{"compound": "AlCu", "space_group": "C2/m, no. 12", "system": "fluorine atoms randomly occupying copper lattice sites, 6.0 per 100 lattice sites, or 12% of the Cu sites", "method": "DFT-PBEsol", "remark": "many defects may have changed form on relaxing", "shortest distance from F to the nearest F [Å]": 2.30, "shortest distance from F to the nearest Cu [Å]": 2.48, "shortest distance from F to the nearest Al [Å]": 1.78, "shortest distance from Cu to the nearest Cu [Å]": 2.42, "shortest distance from Cu to the nearest Al [Å]": 2.34, "shortest distance from Al to the nearest Al [Å]": 2.63}
{"compound": "titanium disilicide", "space_group": "Fddd, no. 70", "system": "fluorine atoms randomly occupying silicon lattice sites, 6.2 per 100 lattice sites, or 9% of the Si sites", "method": "DFT-PBEsol", "remark": "many defects may have changed form on relaxing", "shortest distance from F to the nearest F [Å]": 2.34, "shortest distance from F to the nearest Ti [Å]": 1.95, "shortest distance from F to the nearest Si [Å]": 2.36, "shortest distance from Ti to the nearest Ti [Å]": 2.73, "shortest distance from Ti to the nearest Si [Å]": 2.46, "shortest distance from Si to the nearest Si [Å]": 2.34}